Calculated properties

Pca2₁ Hf0.5Zr0.5O2 with 3.12% Mg on cation sites, compensated by vacancies on 1.56% of O sites ((001)-oriented film at -1% epitaxial strain, biaxial, one Zr16Hf15MgO63 special quasirandom structure, uniform switching through the Pbcm phase, oxygen ions passing through the cation planes) was studied in r2SCAN+rVV10 (remark: not checked against measurements), where its ΔEsw (switching barrier) equals 142.4 meV per formula unit, its ΔE between final and initial polarization states, E_final − E_initial, with dopants kept on their original sites equals 0.7 meV per formula unit and its switched charge density along c divided by two (Ps) equals 65.6 μC/cm².

Within DFT (PBEsol), polar orthorhombic (Pca21) Hf0.5Zr0.5O2 with Sc on 6.25% of the cation sites and compensating vacancies on 1.56% of the O sites ((001) film at -3% biaxial strain, one quasi-random Hf15Zr15Sc2O63 cell, uniform polarization reversal with oxygen crossing the cation planes, through Pbcm) (remark: not checked against measurements) is found to have a ΔEsw (switching barrier) of 105.5 meV per formula unit, a ΔE between final and initial polarization states, E_final − E_initial, with dopants kept on their original sites of 2.2 meV per formula unit and a switched charge density along c divided by two (Ps) of 65.5 μC/cm².

polar orthorhombic (Pca21) ZrO2 with Ni on 3.12% of the cation sites and compensating vacancies on 1.56% of the O sites (stress-free, one quasi-random Zr31NiO63 cell, lowest unconstrained path found for polarization reversal in 32 formula units) was studied in HSE06 on r2SCAN+rVV10 geometries (remark: not checked against measurements; its saddle is one of uniform reversal), where its ΔEsw (switching barrier) equals 31.7 meV per formula unit.

polar orthorhombic (Pca21) ZrO2 with Gd on 12.5% of the cation sites and Ta on 12.5% of the cation sites (stress-free, one quasi-random Zr24Gd4Ta4O64 cell, lowest unconstrained path found for polarization reversal in 32 formula units) was studied in DFT (r2SCAN) (remark: not checked against measurements; the saddle is unconfirmed), where its ΔEsw (switching barrier) equals 7.8 meV per formula unit.

wurtzite Al0.75Sc0.25N with Zn on 2.08% of the cation sites and O on 2.08% of the anion sites (stress-free, one quasi-random Al35Sc12ZnN47O cell, uniform polarization reversal through the layered hexagonal structure) was studied in DFT (PBEsol) (remark: not checked against measurements), where its ΔEsw (switching barrier) equals 95.8 meV per formula unit and its ΔE between final and initial polarization states, E_final − E_initial, with dopants kept on their original sites equals 9.7 meV per formula unit.

wurtzite GaN with Yb on 16.7% of the cation sites (stress-free, one quasi-random Ga40Yb8N48 cell, uniform polarization reversal through the layered hexagonal structure) was studied in r2SCAN+rVV10 (remark: not checked against measurements), where its ΔEsw (switching barrier) equals 353.0 meV per formula unit, its ΔE between final and initial polarization states, E_final − E_initial, with dopants kept on their original sites equals 1.9 meV per formula unit and its switched charge density along c divided by two (Ps) equals 122.3 μC/cm².

orthorhombic Pca2_1 ZrO2 with Gd and Ce on 6.25% and 3.12% of the cation sites and compensating V_O on 1.56% of the O sites (zero stress, single Zr29Gd2CeO63 SQS cell, homogeneous polarization switching with polar and spacer layers interchanged) was studied in r2SCAN+rVV10 (remark: not checked against measurements), where its ΔEsw (switching barrier) equals 32.3 meV per formula unit, its ΔE between final and initial polarization states, E_final − E_initial, with dopants kept on their original sites equals 21.6 meV per formula unit and its switched charge density along c divided by two (Ps) equals 44.5 μC/cm².

polar o-ZrO2 co-doped on the cation sublattice with La (3.12%) and Nb (3.12%) (zero external stress, single Zr30LaNbO64 SQS cell, lowest-lying free (unconstrained) switching path found, 32-f.u. cell) was studied in DFT (r2SCAN) (remark: not checked against measurements), where its ΔEsw (switching barrier) equals 29.2 meV per formula unit.